First-principles data

[r²SCAN+rVV10] SiO2/Si0.75Ge0.25(110) interface with the Si0.75Ge0.25 strained to Si, Si dangling bond (backed by three Si, a centre of the Pb family) near the interface, 0.7 Å into the Si0.75Ge0.25 from interface 2, total charge 0, reaction: Si-H + H′2 → Si-H′ + HH′ (remark: one path at one site in one model; the same calculation in HSE06 missed its lab check): energy of the initial state relative to the neutral passivated site alone and H2 in the gas = 0.50 eV, energy of the transition state relative to the neutral passivated site alone and H2 in the gas = 2.89 eV, energy of the final state relative to the neutral passivated site alone and H2 in the gas = 0.50 eV